compound  symmetry  theory  DOS near E_F (about ±0.2 eV) [states/eV per atom]  average electron speed at the Fermi level [10⁵ m/s]  arithmetic mean of the Voigt and Reuss shear moduli [GPa]  E_VRH [GPa]  C11 [GPa]  C12 [GPa]
tetragonal Mg₂ScIn  P4/mmm  PBEsol  0.564  5.488  27.96  71.91  76.07  65.61